DFT results

crystal	system	method	remark	activation energy from the adsorbed reactant [eV]
reaction Ir(cod)(Cp)* → Ir(cod)* + (Cp)* on Ir(211)	cod: 1,5-cyclooctadiene	rev-vdW-DF2	this method missed its lab check; an adsorbate's ring lies on the surface, and has nearly left its metal; the path may rise further; only an estimate, as no saddle converged	1.35